1. Ag2CuSbO4 [P2/c], no spin: r2SCAN+rVV10 V/N 13 Å³/atom
2. Mn$_{3}$H$_{2}$ [Cmcm, No. 63]: DFT-r2SCAN V/N 9 Å³/atom
3. KBa$_{2}$Nb$_{2}$MoO$_{9}$ [P$\bar{3}$m1, No. 164]: DFT-r2SCAN V/N 13 Å³/atom
4. ArSe2 [P2]: r2SCAN+rVV10 V/N 35 Å³/atom